[DFT (r2SCAN)] Ge₆Si₅Sn in Pmm2, substitutional antimony on the germanium site (site 4 of 4), 1 in 12 (remark: doubtful: it includes the strain energy of another functional's geometry): substitution energy E_sub = 0.91 eV
[PET-MAD-S 1.6 (machine-learned potential)] CHfN₂Zr₂ in Imm2: atomic volume = 12.3 Å³ per atom
[DFT (PBE)] Mg-Ag-In compound Mg₆AgIn in P4/mmm: N(E) within ~0.4 eV of EF = 0.406 states/eV per atom
[PET-OMat-S (machine-learned potential)] CrMoCN in P3m1: ΔEf = -0.24 eV atom⁻¹
[DFT (PBE)] 2H-gallium(III) arsenide (101̄0) surface, 14.0 Å film: ionisation energy = 4.87 eV [experiment: GaAs (F-43m): ionisation energy = 5.5 eV (photoemission threshold)]
[DFT (r2SCAN)] Al₂AsGa₄P₅ in Pmm2: theoretical largest Eg near the Fermi energy = 1.764 eV, theoretical E_gap (HOMO-LUMO) = 1.764 eV
[DFT (r2SCAN)] platinum nickel silicide (PtNi₃Si₄) in R3, neutral antisite silicon on the platinum sublattice, 32-atom cell, from the pure elements: E_form = 3.02 eV
[DFT (PBEsol)] Si4CGe3 in Amm2, Sb substituting for Ge (site 2 of 2), 1 in 12: N(E) within ~0.4 eV of EF = 0.155 states/eV per atom